Simulation summary

revPBE+D3 predicts that Ba2GdInSe5 [Cmc21] has a spin moment of Gd of 6.89 μB.